[DFT-PBE] WTe2, two-dimensional (2D) nanosheet: electron affinity χ = 3.58 eV
[HSE06@PBE] Zr4S5Se3, sheet, +0.8% biaxial strain in its plane: electron affinity χ = 4.77 eV
[DFT (r2SCAN)] V2O5, two-dimensional (2D) nanosheet, -1.5% uniaxial strain along the shortest lattice vector: electron affinity χ = 6.63 eV
[HSE06@PBE] ZrSe2, two-dimensional (2D) nanosheet: electron affinity χ = 4.68 eV
[DFT-PBE] Cu2MnBr6, sheet: electron affinity χ = 5.91 eV
[r²SCAN+rVV10] ZrHf2S2Se4, two-dimensional (2D) nanosheet, uniaxial strain of +0.75% in the sheet plane, transverse to the shortest primitive vector (remark: doubtful): electron affinity χ = 4.99 eV
[PBEsol+D3(BJ)] GaInSSe, two-dimensional (2D) nanosheet, -1% uniaxial strain along the shortest lattice vector (remark: doubtful): electron affinity χ = 4.23 eV
[optB86b-vdW] ordered W0.5Mo0.5Se2, two-dimensional (2D) nanosheet: electron affinity χ = 3.94 eV
[SCAN] CrCl3, two-dimensional (2D) nanosheet, keeping the CrBr3 lattice: electron affinity χ = 5.03 eV
[HSE03] InSbSTe2, two-dimensional (2D) nanosheet (remark: doubtful): electron affinity χ = 5.08 eV
[DFT-PBEsol] YCl3, two-dimensional (2D) nanosheet: electron affinity χ = 3.28 eV
[HSE06@PBE] Bi2Te3, two-dimensional (2D) nanosheet: electron affinity χ = 4.34 eV
[hybrid DFT (HSE06)] MnCl2, sheet: electron affinity χ = 3.08 eV
[r²SCAN+rVV10] CdBr2, two-dimensional (2D) nanosheet: electron affinity χ = 3.53 eV
[rev-vdW-DF2] ordered GeSe0.5Te0.5, two-dimensional (2D) nanosheet, uniaxially strained in-plane by +2%, normal to a shortest lattice vector, remaining dimensions unchanged: electron affinity χ = 3.93 eV
[DFT-PBEsol] AsSbSeTe2, two-dimensional (2D) nanosheet, +3% in-plane biaxial strain: electron affinity χ = 4.73 eV
[PBE+D3(BJ)] Bi3SbTe6, two-dimensional (2D) nanosheet, +1.5% in-plane biaxial strain (remark: doubtful): electron affinity χ = 3.81 eV
[HSE06@PBE] Bi2Te2Se, sheet, +1% biaxial strain in its plane (remark: doubtful): electron affinity χ = 4.85 eV
[DFT-PBEsol] ordered In0.5Ga0.5S, two-dimensional (2D) nanosheet (remark: doubtful): electron affinity χ = 4.15 eV
[hybrid DFT (HSE06)] GaTe, sheet: electron affinity χ = 3.47 eV
[hybrid DFT (HSE06)] WMoS4, sheet, -1% biaxial strain in its plane: electron affinity χ = 3.93 eV
[DFT-PBE] SnMgS2, two-dimensional (2D) nanosheet, +4% uniaxial strain along the shortest lattice vector (remark: doubtful): electron affinity χ = 4.72 eV
[revTPSS] ordered W0.5Mo0.5Te2, two-dimensional (2D) nanosheet, -1.2% in-plane biaxial strain: electron affinity χ = 3.58 eV
[LAK] InB2N3, two-dimensional (2D) nanosheet, uniaxial strain of +0.75% in the sheet plane, transverse to the shortest primitive vector: electron affinity χ = 1.79 eV